Compound & System & Method & Remark & Result \\
\hline
amorphous In-Ga-O with In:Ga = 1:5 & Ga atom (bonded to 4 O at 1.82 to 1.95 Å), sample 8, generated by quenching, no defect introduced & r²SCAN & such values missed their lab check; a learned potential made the glass; the sign means little, as η is near 1 & ⁷¹Ga QCC (C_Q) 22.7 MHz; electric-field-gradient (EFG) asymmetry η 0.91 \\
amorphous In-Ga-O with In:Ga = 1:2 & Ga atom (bonded to 4 O at 1.87 to 1.92 Å), sample 3, generated by quenching, no defect introduced & HSE06 on r2SCAN geometries & such values missed their lab check; a learned potential made the glass & ⁷¹Ga QCC (C_Q) -13.0 MHz \\
amorphous In-Ga-Zn oxide (In:Ga:Zn = 1:2:1) & Ga atom (bonded to 4 O; 3.17 Å from the defect) at an O vacancy holding one H (charge -1; as H on metal; the missing O was bonded to 2 Ga and 1 Zn; nearest metals Ga at 1.4 Å, Ga at 2.1 Å, Zn at 2.6 Å, Ga at 2.9 Å and Ga at 3.1 Å) & r²SCAN & such values missed their lab check; a learned potential made the glass; it may ionize in a larger cell; metals trap two of the electrons, and in HSE06 such forms are almost never as stable as charge +1 & ⁷¹Ga QCC (C_Q) 22.1 MHz; electric-field-gradient (EFG) asymmetry η 0.72 \\
amorphous In-Ga-Zn oxide (In:Ga:Zn = 4:1:1) & Ga atom (bonded to 4 O; 3.82 Å from the defect) at an O vacancy (charge 0; the missing O was bonded to 2 In and 1 Ga; nearest metals Ga at 1.6 Å, In at 1.8 Å, In at 2.5 Å, In at 3.3 Å and In at 3.5 Å) & LAK on r2SCAN geometries & such values missed their lab check; a learned potential made the glass; the sign means little, as η is near 1 & ⁷¹Ga QCC (C_Q) 7.8 MHz \\
amorphous Ga-Zn oxide (Ga:Zn = 2:1) & Ga atom (bonded to 4 O; to 5 O without the defect; 3.43 Å from the defect) at interstitial H (charge +1; as a hydroxyl; nearest metals Ga at 2.5 Å, Ga at 2.6 Å, Ga at 2.7 Å, Zn at 2.9 Å and Ga at 2.9 Å) & r²SCAN & such values missed their lab check; a learned potential made the glass; includes a lasting rearrangement of the glass & ⁷¹Ga QCC (C_Q) 10.1 MHz; electric-field-gradient (EFG) asymmetry η 0.26 \\
amorphous Ga2O3 & Ga atom (bonded to 4 O; 3.05 Å from the defect) at interstitial H (charge -1; as H on metal; nearest metals Ga at 1.6 Å, Ga at 2.3 Å, Ga at 3.0 Å, Ga at 3.1 Å and Ga at 3.2 Å) & r²SCAN & such values missed their lab check; a learned potential made the glass; usually not the lowest form at this charge & ⁷¹Ga QCC (C_Q) 20.8 MHz; electric-field-gradient (EFG) asymmetry η 0.87 \\
amorphous In-Ga-Zn oxide (In:Ga:Zn = 2:1:3) & Ga atom (bonded to 5 O at 1.81 to 2.24 Å), defect-free, quenched sample 5 & r²SCAN & such values missed their lab check; a learned potential made the glass & ⁷¹Ga QCC (C_Q) -28.6 MHz; electric-field-gradient (EFG) asymmetry η 0.80 \\
amorphous Ga-Zn-O with Ga:Zn = 5:1 & Ga atom (bonded to 4 O at 1.83 to 1.85 Å) (the higher in coupling of 2 such), sample 6, generated by quenching, no defect introduced & r²SCAN & such values missed their lab check; a learned potential made the glass; the sign means little, as η is near 1 & ⁷¹Ga QCC (C_Q) 14.8 MHz; electric-field-gradient (EFG) asymmetry η 0.99 \\